First-principles data

## trigonal AcAlNpO6 (P312)
r2SCAN results
nearest neighbours (Al–O): 1.93 Å
nearest neighbours (Np–O): 2.06 Å
nearest neighbours (Ac–O): 2.54 Å